crystal  system  method  remark  result
wurtzite Al0.67Sc0.33N alloyed with Ga at 33.3% of the cation sites  zero stress, one Sc16Al16Ga16N48 special quasirandom structure (SQS)  r²SCAN+rVV10  -  effective coordination number of Al 4.0; average first-shell bond length of Al 1.905 Å; effective coordination number of Ga 4.0; average first-shell bond length of Ga 1.961 Å; effective coordination number of Sc 4.0; average first-shell bond length of Sc 2.075 Å
tetragonal (P42/nmc) HfO2 co-doped with 6.25 at.% Y and 6.25 at.% Ta (cation basis)  zero stress, one Hf28Y2Ta2O64 special quasirandom structure (SQS)  hybrid DFT (HSE06)  not checked against measurements; the tetragonal cell is distorted, and is tetragonal only on average  calculated bandgap energy (counting any defect levels) 5.55 eV